DFT (r2SCAN) run on a-InGaO (In:Ga = 1:2), O atom (neighbours Ga at 1.89 Å (which has 4 O), Ga at 1.94 Å (3 O), In at 2.23 Å (5 O), In at 2.24 Å (6 O); 2.74 Å from the defect) at an O vacancy (charge +1; the missing O was bonded to 3 Ga; nearest metals Ga at 1.8 Å, Ga at 2.3 Å, Ga at 2.7 Å, Ga at 2.9 Å and Ga at 3.0 Å) (remark: a learned potential made the glass; it may ionize in a larger cell; this form is never the stable one in HSE06) finished: local s spin magnetization inside the PAW sphere = 0.007 electrons, α minus β p-electron population in the atom's PAW sphere = 0.036 electrons
DFT (r2SCAN) run on non-crystalline InGaZnO4, In atom (neighbours O at 2.12, 2.13, 2.13, 2.16, 2.28 and 2.35 Å; nearest metal Zn at 2.95 Å; 5.66 Å from the defect) at an O vacancy holding one H (charge 0; as H on metal; the missing O was bonded to 1 Ga and 2 Zn; nearest metals Ga at 1.7 Å, Zn at 2.1 Å, In at 2.6 Å, Zn at 3.0 Å and Zn at 3.4 Å) (remark: a learned potential made the glass; this form is never the stable one in HSE06) finished: local s spin magnetization inside the PAW sphere = 0.002 electrons, α minus β p-electron population in the atom's PAW sphere = 0.000 electrons, local d spin magnetization in the PAW sphere = 0.000 electrons
HSE06 on r2SCAN geometries run on a-GaZnO (Ga:Zn = 5:1), Ga atom (neighbours O at 1.81, 1.84 and 1.86 Å; nearest metal Ga at 2.73 Å; 1.86 Å from the defect) with the most spin in its sphere at an O vacancy holding one H (charge 0; as H on metal; the missing O was bonded to 2 Ga and 1 Zn; nearest metals Ga at 1.8 Å, Ga at 2.0 Å, Zn at 2.4 Å, Ga at 3.1 Å and Ga at 3.1 Å) (remark: a learned potential made the glass; this form is never the stable one in HSE06) finished: local s spin magnetization inside the PAW sphere = 0.053 electrons, α minus β p-electron population in the atom's PAW sphere = 0.094 electrons, local d spin magnetization in the PAW sphere = 0.019 electrons
DFT (r2SCAN) run on amorphous mixed oxide of indium, gallium and zinc in the atomic proportions 1:1:4, Zn atom (neighbours O at 1.90, 1.93 and 2.01 Å; nearest metal Zn at 2.75 Å; 1.76 Å from the defect) at an O vacancy (charge +1; the missing O was bonded to 1 In and 2 Zn; nearest metals Zn at 1.8 Å, In at 1.9 Å, Zn at 1.9 Å, Zn at 2.9 Å and In at 3.0 Å) (remark: a learned potential made the glass; this form is never the stable one in HSE06) finished: local s spin magnetization inside the PAW sphere = 0.019 electrons, α minus β p-electron population in the atom's PAW sphere = 0.037 electrons, local d spin magnetization in the PAW sphere = 0.012 electrons
HSE06 on r2SCAN geometries run on amorphous mixed oxide of indium, gallium and zinc in the atomic proportions 4:2:3, Ga atom (neighbours O at 1.82, 1.87 and 1.94 Å; nearest metal Zn at 2.88 Å; 1.89 Å from the defect) with the most spin in its sphere at an O vacancy (charge +1; the missing O was bonded to 1 In, 1 Ga and 1 Zn; nearest metals Ga at 1.9 Å, Zn at 2.3 Å, In at 2.6 Å, Zn at 3.0 Å and In at 3.5 Å) (remark: a learned potential made the glass; it may ionize in a larger cell; this form is never the stable one in HSE06) finished: local s spin magnetization inside the PAW sphere = 0.152 electrons, α minus β p-electron population in the atom's PAW sphere = 0.130 electrons, local d spin magnetization in the PAW sphere = 0.003 electrons
LAK on r2SCAN geometries run on amorphous mixed oxide of indium, gallium and zinc in the atomic proportions 5:1:6, In atom (neighbours O at 2.05, 2.07, 2.14 and 2.53 Å; nearest metal Ga at 2.83 Å; 1.96 Å from the defect) with the most spin in its sphere at an O vacancy (charge +1; the missing O was bonded to 2 In and 1 Ga; nearest metals Ga at 1.6 Å, In at 2.0 Å, Zn at 3.2 Å, Zn at 3.3 Å and In at 3.3 Å) (remark: a learned potential made the glass; this form is never the stable one in HSE06) finished: local s spin magnetization inside the PAW sphere = 0.051 electrons, α minus β p-electron population in the atom's PAW sphere = 0.089 electrons, local d spin magnetization in the PAW sphere = 0.009 electrons
DFT (r2SCAN) run on amorphous In-Zn oxide (In:Zn = 1:2), Zn atom (neighbours O at 1.91, 1.93 and 2.05 Å; nearest metal Zn at 2.93 Å; 1.86 Å from the defect) at an O vacancy (charge +1; the missing O was bonded to 1 In and 2 Zn; nearest metals Zn at 1.9 Å, Zn at 1.9 Å, In at 2.1 Å, Zn at 3.3 Å and Zn at 3.4 Å) (remark: a learned potential made the glass; this form is never the stable one in HSE06) finished: local s spin magnetization inside the PAW sphere = 0.023 electrons, α minus β p-electron population in the atom's PAW sphere = 0.036 electrons, local d spin magnetization in the PAW sphere = 0.013 electrons
DFT (r2SCAN) run on amorphous mixed oxide of indium, gallium and zinc in the atomic proportions 1:3:6, In atom (neighbours O at 2.08, 2.14, 2.14, 2.16 and 2.19 Å; nearest metal Zn at 3.17 Å; 5.1 Å from the defect) at an O vacancy (charge +1; the missing O was bonded to 1 In, 1 Ga and 2 Zn; nearest metals Ga at 1.9 Å, Zn at 2.0 Å, Zn at 2.3 Å, In at 2.8 Å and Ga at 3.5 Å) (remark: a learned potential made the glass; this form is never the stable one in HSE06) finished: local s spin magnetization inside the PAW sphere = 0.003 electrons, α minus β p-electron population in the atom's PAW sphere = 0.002 electrons, local d spin magnetization in the PAW sphere = 0.000 electrons
DFT (r2SCAN) run on non-crystalline Ga2O3, Ga atom (neighbours O at 1.84, 1.85, 1.89 and 1.99 Å; nearest metal Ga at 2.69 Å; 2.05 Å from the defect) at an O vacancy holding one H (charge 0; as H on metal; the missing O was bonded to 3 Ga; nearest metals Ga at 1.8 Å, Ga at 2.0 Å, Ga at 2.1 Å, Ga at 3.2 Å and Ga at 3.4 Å) (remark: a learned potential made the glass; this form is never the stable one in HSE06) finished: local s spin magnetization inside the PAW sphere = 0.026 electrons, α minus β p-electron population in the atom's PAW sphere = 0.031 electrons, local d spin magnetization in the PAW sphere = 0.017 electrons
DFT (r2SCAN) run on amorphous In-Ga-Zn oxide (In:Ga:Zn = 3:1:2), O atom (neighbours Ga at 1.84 Å (which has 4 O), In at 2.08 Å (5 O), In at 2.23 Å (6 O); 3.3 Å from the defect) at an O vacancy holding one H (charge 0; as H on metal; the missing O was bonded to 2 In, 1 Ga and 1 Zn; nearest metals Zn at 1.9 Å, Ga at 2.0 Å, In at 2.1 Å, In at 2.2 Å and Ga at 3.7 Å) (remark: a learned potential made the glass; it may ionize in a larger cell; this form is never the stable one in HSE06) finished: local s spin magnetization inside the PAW sphere = 0.006 electrons, α minus β p-electron population in the atom's PAW sphere = 0.028 electrons
HSE06 on r2SCAN geometries run on amorphous mixed oxide of indium, gallium and zinc in the atomic proportions 2:3:1, In atom (neighbours O at 2.08, 2.11, 2.12, 2.13 and 2.20 Å; nearest metal Zn at 3.06 Å; 3.22 Å from the defect) at an O vacancy (charge +1; the missing O was bonded to 1 In and 2 Ga; nearest metals Ga at 1.9 Å, In at 2.6 Å, Ga at 2.8 Å, In at 3.2 Å and Ga at 3.5 Å) (remark: a learned potential made the glass; it may ionize in a larger cell; this form is never the stable one in HSE06) finished: local s spin magnetization inside the PAW sphere = 0.005 electrons, α minus β p-electron population in the atom's PAW sphere = 0.000 electrons, local d spin magnetization in the PAW sphere = 0.000 electrons
DFT (r2SCAN) run on a-InGaO (In:Ga = 1:5), In atom (neighbours O at 2.12, 2.14, 2.17, 2.24 and 2.45 Å; nearest metal Ga at 3.09 Å; 2.21 Å from the defect) with the most spin in its sphere at an O vacancy (charge +1; the missing O was bonded to 2 In and 2 Ga; nearest metals Ga at 2.1 Å, In at 2.2 Å, In at 2.2 Å, Ga at 2.6 Å and Ga at 3.1 Å) (remark: a learned potential made the glass; this form is never the stable one in HSE06) finished: local s spin magnetization inside the PAW sphere = 0.065 electrons, α minus β p-electron population in the atom's PAW sphere = 0.034 electrons, local d spin magnetization in the PAW sphere = 0.007 electrons
DFT (r2SCAN) run on a-InGaO (In:Ga = 2:1), In atom (neighbours O at 2.15, 2.16, 2.19, 2.20 and 2.32 Å; nearest metal In at 3.09 Å; 2.14 Å from the defect) with the most spin in its sphere at an O vacancy (charge +1; the missing O was bonded to 4 In; nearest metals In at 2.1 Å, In at 2.2 Å, In at 2.3 Å, In at 2.7 Å and Ga at 3.6 Å) (remark: a learned potential made the glass; this form is never the stable one in HSE06) finished: local s spin magnetization inside the PAW sphere = 0.064 electrons, α minus β p-electron population in the atom's PAW sphere = 0.057 electrons, local d spin magnetization in the PAW sphere = 0.011 electrons
LAK on r2SCAN geometries run on a-InZnO (In:Zn = 1:1), In atom (neighbours O at 2.09, 2.12, 2.19, 2.28 and 2.32 Å; nearest metal Zn at 2.91 Å; 2.0 Å from the defect) at an O vacancy (charge +1; the missing O was bonded to 2 In and 1 Zn; nearest metals In at 1.9 Å, In at 2.0 Å, Zn at 2.1 Å, Zn at 3.4 Å and Zn at 3.4 Å) (remark: a learned potential made the glass; it may ionize in a larger cell; this form is never the stable one in HSE06) finished: local s spin magnetization inside the PAW sphere = 0.019 electrons, α minus β p-electron population in the atom's PAW sphere = 0.018 electrons, local d spin magnetization in the PAW sphere = 0.008 electrons
HSE06 on r2SCAN geometries run on a-InGaO (In:Ga = 1:1), O atom (neighbours Ga at 1.87 Å (which has 5 O), In at 2.09 Å (6 O), In at 2.19 Å (4 O), In at 2.40 Å (6 O); 3.58 Å from the defect) at an O vacancy (charge +1; the missing O was bonded to 2 In and 1 Ga; nearest metals In at 2.0 Å, Ga at 3.1 Å, In at 3.1 Å, Ga at 3.2 Å and Ga at 3.2 Å) (remark: a learned potential made the glass; this form is never the stable one in HSE06) finished: local s spin magnetization inside the PAW sphere = 0.008 electrons, α minus β p-electron population in the atom's PAW sphere = 0.059 electrons
HSE06 on r2SCAN geometries run on amorphous In-Ga-Zn oxide (In:Ga:Zn = 1:3:2), Ga atom (neighbours O at 1.82, 1.88 and 1.89 Å; nearest metal Zn at 3.05 Å; 1.66 Å from the defect) with the most spin in its sphere at an O vacancy (charge +1; the missing O was bonded to 2 Ga and 1 Zn; nearest metals Ga at 1.7 Å, Zn at 2.9 Å, Ga at 3.0 Å, Ga at 3.1 Å and Ga at 3.3 Å) (remark: a learned potential made the glass; this form is never the stable one in HSE06) finished: local s spin magnetization inside the PAW sphere = 0.159 electrons, α minus β p-electron population in the atom's PAW sphere = 0.128 electrons, local d spin magnetization in the PAW sphere = 0.004 electrons
LAK on r2SCAN geometries run on amorphous Ga-Zn oxide (Ga:Zn = 1:2), Zn atom (neighbours O at 1.93, 1.97 and 2.03 Å; nearest metal Zn at 2.78 Å; 1.8 Å from the defect) at an O vacancy (charge +1; the missing O was bonded to 4 Zn; nearest metals Zn at 1.8 Å, Zn at 2.2 Å, Zn at 2.2 Å, Zn at 2.5 Å and Zn at 3.3 Å) (remark: a learned potential made the glass; it may ionize in a larger cell; this form is never the stable one in HSE06) finished: local s spin magnetization inside the PAW sphere = 0.042 electrons, α minus β p-electron population in the atom's PAW sphere = 0.024 electrons, local d spin magnetization in the PAW sphere = 0.006 electrons
HSE06 on r2SCAN geometries run on a-GaZnO (Ga:Zn = 1:1), Ga atom (neighbours O at 1.87, 1.88, 1.98 and 2.04 Å; nearest metal Ga at 2.80 Å; 1.64 Å from the defect) at an O vacancy (charge +1; the missing O was bonded to 1 Ga and 2 Zn; nearest metals Ga at 1.6 Å, Zn at 1.9 Å, Zn at 1.9 Å, Zn at 3.4 Å and Zn at 3.5 Å) (remark: a learned potential made the glass; this form is never the stable one in HSE06) finished: local s spin magnetization inside the PAW sphere = 0.036 electrons, α minus β p-electron population in the atom's PAW sphere = 0.035 electrons, local d spin magnetization in the PAW sphere = 0.011 electrons
DFT (r2SCAN) run on amorphous In-Ga-Zn oxide (In:Ga:Zn = 10:1:1), In atom (neighbours O at 2.08, 2.09, 2.14, 2.26 and 2.28 Å; nearest metal In at 3.20 Å; 2.19 Å from the defect) at an O vacancy (charge +1; the missing O was bonded to 4 In; nearest metals In at 2.2 Å, In at 2.2 Å, In at 2.3 Å, In at 2.3 Å and In at 3.4 Å) (remark: a learned potential made the glass; it may ionize in a larger cell; this form is never the stable one in HSE06) finished: local s spin magnetization inside the PAW sphere = 0.014 electrons, α minus β p-electron population in the atom's PAW sphere = 0.013 electrons, local d spin magnetization in the PAW sphere = 0.005 electrons
HSE06 on r2SCAN geometries run on a-InZnO (In:Zn = 5:1), In atom (neighbours O at 2.08, 2.11, 2.12, 2.22 and 2.24 Å; nearest metal In at 3.27 Å; 4.89 Å from the defect) at an O vacancy (charge +1; the missing O was bonded to 3 In and 1 Zn; nearest metals In at 1.7 Å, Zn at 2.4 Å, In at 2.7 Å, In at 2.9 Å and In at 2.9 Å) (remark: a learned potential made the glass; it may ionize in a larger cell; this form is never the stable one in HSE06) finished: local s spin magnetization inside the PAW sphere = 0.007 electrons, α minus β p-electron population in the atom's PAW sphere = 0.003 electrons, local d spin magnetization in the PAW sphere = 0.000 electrons
HSE06 on r2SCAN geometries run on amorphous mixed oxide of indium, gallium and zinc in the atomic proportions 1:2:1, In atom (neighbours O at 2.09, 2.14, 2.16, 2.18, 2.21 and 2.31 Å; nearest metal In at 3.16 Å; 4.62 Å from the defect) at an O vacancy (charge +1; the missing O was bonded to 1 In, 2 Ga and 1 Zn; nearest metals Ga at 1.8 Å, In at 1.9 Å, Ga at 2.5 Å, Zn at 2.6 Å and Ga at 3.8 Å) (remark: a learned potential made the glass; this form is never the stable one in HSE06) finished: local s spin magnetization inside the PAW sphere = 0.003 electrons, α minus β p-electron population in the atom's PAW sphere = 0.002 electrons, local d spin magnetization in the PAW sphere = 0.001 electrons
HSE06 on r2SCAN geometries run on amorphous mixed oxide of indium, gallium and zinc in the atomic proportions 2:1:2, In atom (neighbours O at 2.04, 2.14, 2.14, 2.27 and 2.29 Å; nearest metal In at 3.28 Å; 2.6 Å from the defect) at an O vacancy (charge +1; the missing O was bonded to 2 In, 1 Ga and 1 Zn; nearest metals Zn at 1.9 Å, In at 2.2 Å, Ga at 2.4 Å, In at 2.6 Å and Zn at 3.1 Å) (remark: a learned potential made the glass; it may ionize in a larger cell; this form is never the stable one in HSE06) finished: local s spin magnetization inside the PAW sphere = 0.010 electrons, α minus β p-electron population in the atom's PAW sphere = 0.004 electrons, local d spin magnetization in the PAW sphere = 0.002 electrons
DFT (r2SCAN) run on amorphous In-Ga-Zn oxide (In:Ga:Zn = 3:1:1), O atom (neighbours In at 2.05 Å (which has 5 O), In at 2.11 Å (4 O), In at 2.13 Å (5 O); 3.69 Å from the defect) at an O vacancy holding one H (charge 0; as H on metal; the missing O was bonded to 3 In; nearest metals In at 1.9 Å, In at 2.1 Å, In at 2.5 Å, Zn at 2.6 Å and In at 3.6 Å) (remark: a learned potential made the glass; this form is never the stable one in HSE06) finished: local s spin magnetization inside the PAW sphere = 0.003 electrons, α minus β p-electron population in the atom's PAW sphere = 0.046 electrons
HSE06 on r2SCAN geometries run on amorphous mixed oxide of indium, gallium and zinc in the atomic proportions 2:1:3, Zn atom (neighbours O at 1.99, 2.00, 2.07, 2.12 and 2.16 Å; nearest metal Zn at 3.03 Å; 4.48 Å from the defect) at interstitial H (charge 0; as H on metal; nearest metals Zn at 1.7 Å, Zn at 1.7 Å, Zn at 2.6 Å, Zn at 2.8 Å and Zn at 3.1 Å) (remark: a learned potential made the glass; this form is never the stable one in HSE06) finished: local s spin magnetization inside the PAW sphere = -0.003 electrons, α minus β p-electron population in the atom's PAW sphere = -0.001 electrons, local d spin magnetization in the PAW sphere = 0.008 electrons